DFT results

With WC, we obtain for the Ba-Cd compound BaCd in Pm-3m a computed bandgap of 0.00 eV. Calculations on Al2AsP in P3m1 with DFT (PBE) yield a computed bandgap of 1.70 eV. With PBE0@PBE, we obtain for potassium sodium fluoride (KNa3F4) in Pm-3m a computed bandgap of 8.59 eV. Calculations on BGaPSb in P3m1 (+3% biaxial strain in the (0001) plane) with DFT (PBEsol) yield a computed bandgap of 0.41 eV.